First-principles data

r2SCAN on HSE06 geometries predicts that the Ga(Al)-Cu(i) associate in corundum (Al2O3) (q = 0, S = 1/2, approximately C3 symmetry) (remark: this charge is never the stable one) has a spin population summed over all Al atoms of 0.02 electrons, a spin population summed over all Cu atoms of 0.17 electrons, a spin population summed over all Ga atoms of 0.33 electrons and a spin population summed over all O atoms of 0.49 electrons. HSE06 gives B on Al's site next to Hf on Al's site in wurtzite AlN (P63mc) (charge 0, spin 1/2, about C1 symmetry) a spin population summed over all Al atoms of 0.27 electrons, a spin population summed over all B atoms of 0.03 electrons, a spin population summed over all Hf atoms of 0.40 electrons and a spin population summed over all N atoms of 0.29 electrons.